Computed values

Mg2NiZnGe2 [P-4m2], (100) surface, no spin | PBEsol | work function: 3.85 eV
Sc5Tc3B4 [No. 47] | r2SCAN | bulk modulus: 139 GPa